First-principles data

w-aluminium nitride, Ca–Zr defect pair (Ca_Al–Zr_Al), charge +1, spin 1/2, about C1 symmetry, nucleus: Al with 4 N at 1.85 to 1.90 Å, 1.9 Å from the atom with the most spin, the higher in isotropic coupling's size of 2 such
functional: HSE06
e²qQ/h of ²⁷Al: 6.64 MHz
η: 0.75
N↑ − N↓ in the atom's Voronoi cell: -0.005 electrons
atomic s spin population ρ_s (PAW sphere): -0.003 electrons
p-orbital spin population in the atom's PAW sphere: -0.006 electrons
d contribution to the site's PAW-sphere spin magnetisation: 0.003 electrons

corundum (aluminium oxide), Au interstitial (Auᵢ), charge 0, spin 1/2, about C1 symmetry, nucleus: Al with 5 O at 1.77 to 1.99 Å, 2.41 Å from the atom with the most spin
functional: PBEsol on HSE06 geometries
remark: this charge is never the stable one; the sign means little, as η is near 1
e²qQ/h of ²⁷Al: 5.67 MHz